Simulation summary

## a free-standing (010) film of 6 cation layers cut from polar orthorhombic (Pca21) HfO2, polar axis c, 2×1 cell, bare, doped with 1 Si for Hf per 53 Å² cell, dopants in the outermost cation layer at the face with the higher vacuum level before doping
r2SCAN on r2SCAN+rVV10 geometries results
remark: not checked against measurements
Si substitution energy referenced to α-cristobalite (taken up) and monoclinic HfO2 (given off): -0.311 eV per Si
vacuum-level shift on doping at the face where the level was initially higher minus that at the face where it was initially lower: -0.17 eV

## free-standing (111) slab of polar orthorhombic (Pca21) ZrO2 with 6 cation layers, polar axis c, 1×2 cell, with 2 × (OH⁻ added on the positive face and H⁺ added on the negative face), doped with 1 Si for Zr per 92 Å² cell, dopants in the middle layers
one-shot HSE06 on r2SCAN+rVV10 orbitals and geometries results
remark: not checked against measurements
Si substitution energy referenced to α-cristobalite (taken up) and monoclinic ZrO2 (given off): 2.384 eV per Si